Calculated properties

Crystal  Space group  Functional  Result
tetragonal Cs3Li2Br3Cl2  I4/mmm  r2SCAN + spin-orbit coupling  valence-band spin-splitting energy 0.00 meV; linear spin-splitting coefficient for holes 0.00 eV Å; CB spin splitting 0.00 meV; spin-splitting coefficient αCB 0.00 eV Å
monoclinic Tl3MnSn2Se6  C2/m  r2SCAN+rVV10  net magnetization 0.00 μ_B/atom